NH2CH2CH2N adsorbed on Al/Ni-terminated NiAl(110) by rev-vdW-DF2 => Bader charge on the adsorbate (net) -1.32 e, Δφ on adsorption at 0.94 nm² per adsorbate -1.25 eV, highest harmonic vibrational frequency of the adsorbate 3363 1/cm
gaseous TiI3, name: titanium triiodide by r2SCAN-D4//ωB97X-D3(BJ) (remark: not checked against measurements) => adiabatic ionization potential 8.01 eV, adiabatic electron affinity 2.35 eV
scission of surface-bound CHC(C)O into surface-bound CCO and CH on Rh(211) by rev-vdW-DF2 (remark: not checked against measurements) => energy change of the surface reaction, each species adsorbed on its own -0.44 eV
C₂H₄* on Si-terminated IrSi(011) (axis setting b < a < c), cell cross-section 1.57 nm^2 by RPBE//rev-vdW-DF2 (remark: not checked against measurements; a forced packing, past saturation) => mean adsorption energy per adsorbate at 6.4 per nm² (negative values mean binding) 0.07 eV, mean adsorption energy per adsorbate at 7.6 per nm² (negative values mean binding) 0.79 eV
*SiH₂N(CH₃)₂ → *SiHN(CH₃)₂ + *H on NbSi₂(101̄2) (Si-terminated) by harmonic transition-state theory on rev-vdW-DF2 (remark: this method missed its lab check on barriers) => log10 k_fwd (s⁻¹) at 200 °C 10.5, log10 k_fwd (s⁻¹) at 300 °C 11.0, log10 k_fwd (s⁻¹) at 400 °C 11.3, lg(k_rev/s⁻¹) at 300 °C, site-normalised, unit coverages 9.1
gaseous W(CO)4(SMe2)⁺, doublet, cation of: tetracarbonyl(dimethyl sulfide)tungsten by ωB97X-D3(BJ) => zero-point energy correction 3.025 eV
the gas-phase protolysis ScBr3 + HCl → ScBr2Cl + HBr by PW6B95-D3(BJ)//ωB97X-D3(BJ) (remark: the same calculation in ωB97M-V missed its lab check on transition metals' reaction enthalpies) => Δ_rH(298 K) 1.1 kJ mol⁻¹
the gas-phase dissociation MnMe(CO) → Mn(CO) + CH3 by r2SCAN-D4//ωB97X-D3(BJ) (remark: not checked against measurements; a structure keeps a stray imaginary mode; a ligand is only loosely held, with no true bond) => 0 K bond dissociation energy 2.83 eV
transition state in the aqueous cleavage of the Sn-O bond of Sn(OH)3-OZn(OH)(H2O)2 (a cluster model of an oxide of In, Ga, Zn or Sn, such as IGZO or ITO) by acid hydrolysis with H3O⁺, 3 further explicit waters, etchant at 1 mol/L, hydrolysis; at this point: Sn-O breaks by ωB97M-V/SMD//B3LYP-D4 => Sn–O(leaving group) Wiberg bond index 0.07, IAO partial charge of the central Sn 2.01 e, IAO partial charge of the leaving oxygen atom -1.05 e
MeSO3H adsorbed on hydroxylated monoclinic ZrO2(-111), with 4.5 bridging OH per nm², coverage 0.75 per nm², reacted: split into CH3SO3 (on Zr) and H (on O), 1 O-H bond opened by HSE06-D3//r2SCAN+rVV10 (remark: not checked against measurements; other products may be lower) => reaction energy for chemisorption from the gas, with reaction at the surface (negative = exothermic) -2.94 eV
reaction 4 RuAl(s) + Ru(acac)3(g) → 2 Al2O3(s) + 5 Ru(s) + 39/4 C(s) + 21/4 CH4(g), acac: acetylacetonate by rev-vdW-DF2 (remark: this method missed its lab check, putting depositions too far uphill) => ΔE_rxn (electronic) -19.97 eV, Δ_rG at 200 °C, p_i = 1 bar for every gas -21.89 eV, Δ_rG at 300 °C, p_i = 1 bar for every gas -22.20 eV, Δ_rG at 400 °C, p_i = 1 bar for every gas -22.49 eV
EI fragmentation CH₃CF₂ + e⁻ → [CH₃]⁺ + CF₂ + 2e⁻ (gas phase), parent molecule: 1,1-difluoroethyl radical by PBE0-D3(BJ)//ωB97X-D3(BJ) (remark: not checked against measurements) => thermodynamic threshold energy at 0 K 12.80 eV